DFT results

- MgB₂ (magnesium diboride) (P6/mmm, #191), same cell size and shape as YB₂: WC N(E) within ~0.2 eV of E_F 0.265 states/eV per atom, ⟨v_F⟩ 7.819 10⁵ m/s
- SiVW (F4̄3m, #216): DFT-LDA N(E) within ~0.2 eV of E_F 0.897 states/eV per atom, ⟨v_F⟩ 2.928 10⁵ m/s, spin polarization near E_F 2.45 %, largest local magnetic moment (spin contribution) 0.783 Bohr magnetons
- B2 MgAg (Pm-3m): GGA-PBE N(E) within ~0.2 eV of E_F 0.288 states/eV per atom, ⟨v_F⟩ 12.61 10⁵ m/s
- face-centered cubic elemental potassium: GGA-PBE N(E) within ~0.2 eV of E_F 0.649 states/eV per atom, ⟨v_F⟩ 9.013 10⁵ m/s, C11 4.28 GPa, C12 8.08 GPa, C44 5.00 GPa, intraband plasma frequency ω_p (isotropic average) 4.739 eV; vs measured: K (bcc, Im-3m): plasma energy = 3.72 eV (optical)